Hf2NbVN4 (Cm) / SOGGA / density of electronic states g(E) within roughly 0.4 eV on either side of the Fermi level: 0.296 states/eV per atom
Ti3AgS6 (P-31c), Br_S defect, site fraction 1/24 / LDA / density of electronic states g(E) within roughly 0.4 eV on either side of the Fermi level: 0.522 states/eV per atom